First-principles data

Formula	Symmetry	Theory	Remark	ΔE<sub>mix</sub> vs. P4/mmm FePt and P4/mmm RuPt [meV per atom]
Fe3RuPt4	I4/mmm	PBEsol	not the ground state; doubtful: the cell and its end members may not have kept one structure	11.95